Calculations on Ti3V3Ir2 (Pmm2) with r²SCAN yield a G of 90.0 GPa, an elastic modulus of 236 GPa, a Poisson ratio of 0.31, a theoretical density of 9.76 g/cm³, a bulk modulus of 207 GPa and a universal anisotropy factor AU of 0.16.

Calculations on monoclinic Cd2NiPaO6 (C2/m) with HSE yield a max abs(m) in Ni atomic spheres of 0.91 μB.

With r²SCAN, we obtain for orthorhombic Ca6Ni2Sn (Immm) an imaginary part of the dielectric constant due to interband transitions at 3 eV of 7.9 and an imaginary part of the dielectric constant due to interband transitions at 5 eV of 3.1.

Calculations on the 119Sn Mössbauer spectrum of Sn3Sb4 (R-3m) with r2SCAN+rVV10 yield a mean isomer shift δ with respect to CaSnO3 or SnO2 of 2.75 mm/s.

Calculations on TmVO3 (Pnma) with r2SCAN+U yield a Pugh's ratio B/G of 2.29, a longitudinal wave speed cL of 6.35 km s⁻¹, a shear wave velocity of 3.33 km s⁻¹, an average speed of sound of 3.73 km s⁻¹, a characteristic Debye temperature Θ of 501 K and a theoretical minimum κL of 1.5 W/m·K.

With r2SCAN+rVV10, we obtain for orthorhombic CsAgPuSe3 (Cmcm) a shortest Ag–Se bond length of 2.59 Å, a shortest Pu–Se bond length of 2.86 Å and a shortest Cs–Se bond length of 3.59 Å.

With r2SCAN+rVV10, we obtain for monoclinic La6Ge3TeS2 (C2/m) a La 5d PDOS at EF (states/eV/La atom) of 0.13, a La 4f PDOS at EF (states/eV/La atom) of 0.032, a Ge 4s PDOS at EF (states/eV/Ge atom) of 0.00, a Ge 4p PDOS at EF (states/eV/Ge atom) of 0.26, a Te 5s PDOS at EF (states/eV/Te atom) of 0.00 and a Te 5p PDOS at EF (states/eV/Te atom) of 0.054.

With r²SCAN, we obtain for monoclinic Sc3Ni3Si (C2/m) an intraband plasma frequency of 2.95 eV, a Fermi-surface rms average of vF of 2.77 ×10⁵ m/s, a ρ0λ product of 16.8 ×10⁻¹⁶ Ω m², a minimum unscreened plasma frequency of 1.78 eV, a largest principal plasma frequency of 4.14 eV and a best-axis ρλ of 8.64 ×10⁻¹⁶ Ω m².

With r2SCAN+rVV10, we obtain for monoclinic Rb3AsCl6 (P21/c) a b-axis hole effective mass of 3.7 m_e, an effective hole mass along the ab-plane normal of 3.7 m_e and a hole effective mass along [100] of 4.7 m_e.

Calculations on hexagonal Hf3Ni2RhGa3 (P-62m) with r²SCAN yield an average Bader volume of Hf of 13.8 Å³, an average Bader volume of Ni of 17.0 Å³, an average Bader volume of Rh of 18.9 Å³ and an average Bader volume of Ga of 15.6 Å³.

With r2SCAN+rVV10, we obtain for monoclinic RbAgPaTe3 (P21/m) an E_f of -1.0 eV per atom.

Calculations on monoclinic Y2OS2 (P21/c) with r²SCAN yield an average Bader charge of Y of 2.11 e, an average Bader charge of O of -1.44 e and an average Bader charge of S of -1.39 e.

With r²SCAN, we obtain for tetragonal Sr2PtN2 (I4/mmm) a G of 43.2 GPa, an elastic modulus of 109 GPa, a Poisson ratio of 0.27, a theoretical density of 6.94 g/cm³, a bulk modulus of 76.3 GPa and a universal anisotropy factor AU of 0.56.

With r2SCAN+rVV10, we obtain for orthorhombic Cs3Fe2S4 (Pnma) an electron band mass of 35.00 m_e.

With r2SCAN+SOC, we obtain for rhombohedral Sr6YSc(BO3)6 (R-3) a r2SCAN-calculated gap including spin-orbit effects of 5.25 eV.

With r²SCAN, we obtain for rhombohedral Cs2AcU3O12 (R-3m) an average Bader charge of Cs of 0.92 e, an average Bader charge of Ac of 2.38 e, an average Bader charge of U of 3.01 e and an average Bader charge of O of -1.10 e.